Formula, Space group, Functional, Remark, Calculated energy gap [eV]
Zn2Ni11O13, Immm, HSE06 hybrid DFT, -, 4.14
TbPtP, "P-6m2, no. 187", r2SCAN meta-GGA, 4f levels left out, 0.00
Cs3LiFeO4, "Cc, no. 9", HSE06 hybrid DFT, -, 2.68
ordered Cs0.5Rb0.375Na0.125F, "R-3m, no. 166", HSE06 hybrid DFT, -, 7.29
Na3Nd2ErTe6, "C2/m, no. 12", HSE06 hybrid DFT, 4f levels left out, 1.73
Cu3TiCl2F6, "P-1, no. 2", r2SCAN+U, -, 0.17
monoclinic LiYO2, P21/c, HSE06 hybrid DFT, -, 5.80
BaGaSn, P63/mmc, r2SCAN meta-GGA, -, 0.00
C8H18Cl2Cu2S2, P21/c, HSE06 hybrid DFT, -, 4.73
Sc6CSe3S2, C2/m, HSE06 hybrid DFT, -, 0.00
Na2CdSnBr6, "R3, no. 146", HSE06 hybrid DFT, -, 3.06
GdAcV2O8, "I-4m2, no. 119", HSE06 hybrid DFT, -, 4.47